DFT results

compound; symmetry; system; functional; remark; result
YNiSi; P-6m2; on the lattice of YAuSi; r2SCAN; doubtful: it relaxed to a cell whose proportions differ from the given one's by over 8%; calculated bandgap 0.0 eV
VAgAl2; P4/mmm, no. 123; -; r2SCAN+D3(BJ)-ATM; -; atomic volume 15 Å^3/atom
CdHg3Zn2Se6; P3m1, no. 156; -; PBEsol; -; "C44 15.22 GPa; polycrystalline Poisson's ratio ν (Hill average) 0.358; aggregate compressional wave velocity VP 3.339 km/s; S-wave velocity of the polycrystalline material 1.569 km/s; Debye temperature derived from elastic moduli 176.4 K"
Cr2Rh; Fd-3m; -; SevenNet-l3i5 (machine-learned potential); -; bulk modulus B 236 GPa
CaLa2VO6; R-3, no. 148; -; r2SCAN+D3(BJ); -; atomic volume 13 Å^3/atom
Sn4ZnSe5; I4, no. 79; -; PET-OMAD-S (machine-learned potential); -; "C11 -2.39 GPa; C12 137.6 GPa; C13 11.29 GPa; C33 87.29 GPa; C44 6.88 GPa"
Si4Se5SO2; C2; -; r2SCAN; -; "harmonic average of the effective mass of holes over crystal directions 1.293 m_0; maximum zone-centre vibrational frequency of the computational cell 1012 1/cm; excess enthalpy over a mechanical mixture of C2 Si2S3O and C2 Si2Se3O 1.378 meV/atom"
Cd2ZnS2Te; I-4m2, no. 119; -; r2SCAN; -; heat of formation -0.7 eV per atom
Ba2HfTiRh2As4; C222, no. 21; in the unit cell of Ba2HfTiRh2P4; HISS+SOC; -; calculated bandgap 0.0 eV
ordered Ta0.5Nb1.5Se; P4mm, no. 99; -; r2SCAN+D3(BJ); -; atomic volume 19 Å^3/atom
Zn2Ge2P2SbAs; P1; +1.6% biaxial strain in the (001) plane; HSE06; -; lowest Γ-point phonon frequency excluding acoustic modes (imaginary reported as negative) 76.46 1/cm
sodium bismuth sulfide; Pm, no. 6; -; PBEsol; without LO-TO splitting; highest Γ-point phonon frequency 280 1/cm
Gd2B; R-3m; -; SOGGA; -; calculated bandgap 0.0 eV
NbPtSi; P63mc, no. 186; -; LDA (VWN); -; average DOS within approximately ±0.2 eV of the Fermi level 0.730 states/eV per atom
ordered Hg0.25Mg0.75S; R3m, no. 160; -; LDA; -; electron effective mass 0.18 m_0
ZnSiO3; Amm2; -; HSE06; -; calculated bandgap 4.9 eV